First-principles data

Crystal, System, Functional, Remark, Result
reaction [Si(C3H3O4)(OH)3(H2O)] + C3H4O4 ⇌ [Si(C3H2O4)(C3H3O4)(OH)(H2O)2] + H2O in aqueous solution, "ligand, in any protonation state: malonate", ωB97M-V/SMD//B3LYP-D4 with 12 explicit outer waters, "not checked against measurements, and ωB97M-V/SMD's mean absolute error on binding constants is 1.8 log units", log10(K_eq) at T = 25 °C -1.5; standard reaction free energy ΔG° at 25 °C 8.8 kJ mol⁻¹
complexation reaction [Ge(OH)4] + C2H4O2 → [Ge(C2H3O2)(OH)3(H2O)] in water, "ligand, in any protonation state: acetate", r2SCAN-D4/SMD//B3LYP-D4 with no outer waters, "not checked against measurements, and ωB97M-V/SMD's mean absolute error on binding constants is 8.1 log units", log10(K_eq) at T = 25 °C -4.6
the aqueous equilibrium [B(OH)4]⁻ + C6H6O2 ⇌ [B(C6H4O2)(OH)2]⁻ + 2 H2O, "ligand, in any protonation state: catecholate", ωB97M-V/SMD//B3LYP-D4 with no outer waters, "not checked against measurements, and ωB97M-V/SMD's mean absolute error on binding constants is 8.1 log units", log10(K_eq) at T = 25 °C 6.9; standard reaction free energy ΔG° at 25 °C -39.6 kJ mol⁻¹
formation of [MoO3(C3H2O4)(H2O)]²⁻ from [MoO4]²⁻ and C3H4O4 in aqueous solution, "ligand, in any protonation state: malonate", LC-ωPBE-D3(BJ)/SMD//B3LYP-D4 with no outer waters, "not checked against measurements, and ωB97M-V/SMD's mean absolute error on binding constants is 8.1 log units", log10(K_eq) at T = 25 °C 4.7